First-principles data

We ran r²SCAN on the Ca2Sc3HfO8 (011) surface (Pmn21, orthorhombic) and found that its surface energy per unit area is 1.27 J/m².